Calculated properties

| crystal | space group | theory | result |
|---|---|---|---|
| Ba3Gd2Se6 | I4/mmm | GGA-PBEsol | cell volume per atom 33.4 Å³/atom |
| GeS2 | P21/c | DFT-LDA | theoretical smallest valence-to-conduction band gap at the same k-point 2.227 eV |